Computed values

compound  space group  system  theory  volume [Å³/atom]
ordered K0.5Li0.5TaS3  Cmmm  -  DFT (PBEsol)  20.6
ordered LiTa0.5Nb0.5O3  R-3  uniaxial strain ∥ [1-100]: +2%  SevenNet-0 (machine-learned potential)  11.1
Al6NiCoRu  Imm2  -  DFT (PBEsol)  15.4
ordered In1.5Ga0.5O3  R3  +1.2% (0001) biaxial strain  PET-OMAD-S (machine-learned potential)  12.1